DFT results

BEEF-vdW predicts that monoclinic rubidium potassium lead sulfide RbKPb₂S₃ in Cm, no. 8 (remark: doubtful: the cell and its end members may not have kept one structure) has an energy relative to the composition-weighted average of K₂Pb₂S₃ and Rb₂Pb₂S₃ in their C2/m forms of 0.117 meV/atom.